Calculated properties

- CsLuNb6Cl18 (P-31c): r2SCAN shifted to the HSE06 gap refractive index at 589 nm (across c) 1.97, refractive index at 589 nm (along c) 1.98
- monoclinic CaMo3(BO3)4 (C2, No. 5): r2SCAN+U shifted to the HSE06 gap refractive index at 589 nm (at 54° from a) 1.81, refractive index at 589 nm (along b) 1.97, refractive index at 589 nm (at 33° from c) 1.99
- rhombohedral Zr6CBr12 (R-3, No. 148): r2SCAN+rVV10 shifted to the HSE06 gap refractive index at 589 nm (across c) 2.64, refractive index at 589 nm (along c) 2.33
- K2ZnPH (P21/m): r2SCAN shifted to the HSE06 gap refractive index at 589 nm (at 9° from c) 2.24, refractive index at 589 nm (nearly perpendicular to the bc plane) 2.35, refractive index at 589 nm (along b) 2.85
- tetragonal TaMoO4 (I4_1md, No. 109): r2SCAN+U shifted to the HSE06 gap refractive index at 589 nm (across c) 2.47, refractive index at 589 nm (along c) 3.98
- monoclinic CeSe2Cl2 (C2/m, No. 12): r2SCAN+rVV10 shifted to the HSE06 gap refractive index at 589 nm (at 56° from a) 2.40, refractive index at 589 nm (along b) 2.91, refractive index at 589 nm (at 33° from c) 2.60
- Ba2MnSe3 (Pnma): r2SCAN+rVV10 shifted to the HSE06 gap refractive index at 589 nm (along a) 2.46, refractive index at 589 nm (along b) 2.50, refractive index at 589 nm (along c) 2.47
- orthorhombic Li2MgH4 (Pbam, No. 55): r2SCAN shifted to the HSE06 gap refractive index at 589 nm (along a) 1.83, refractive index at 589 nm (along b) 1.88, refractive index at 589 nm (along c) 1.87